DFT results

At the DFT (PBEsol) level, Cs4Au2BiP in Amm2 (remark: without LO-TO splitting) shows a highest Γ-point phonon frequency of 308 cm⁻¹.

According to MACE-MPA-0 (machine-learned potential), CoNi in P4/nmm has a cell volume per atom of 10.9 A^3/atom.

According to RS-DDH, Nb2SbO7F in Cmmm (under biaxial strain of +3% in the (001) plane) has a theoretical band gap of 2.77 eV.

According to BEEF-vdW, RbBe4As3 in P4/mmm has a lowest zone-center optical phonon frequency (negative if imaginary) of 58.32 cm⁻¹.